First-principles data

bare W(110) vs. a-Ta$_2$O$_5$ (4.7 OH/nm²), initial uptake of tetrakis(dimethylamido)hafnium after the inhibitor 3-hexyne (100 Pa; a layer with a one-molecule gap in each cell wherever it stays), precursor at 10 Pa
functional: transition-state theory on optB88-vdW//r2SCAN+rVV10 (no better than guessing on published processes)
remark: r2SCAN+rVV10 missed its lab check on sticking probabilities; first steps on ideal surfaces, not a film's selectivity; one patch of a glass that a learned potential made; the slab has a lower form; this approach missed its lab check on selectivity; uptake on Ta2O5 may be too high; uptake on W(110) is rough
log10 of the uptake rate on W(110) over that on Ta2O5 (150 °C): -7.8
log10 of the uptake rate on W(110) over that on Ta2O5 (250 °C): -8.4
log10 of the uptake rate on W(110) over that on Ta2O5 (350 °C): -8.7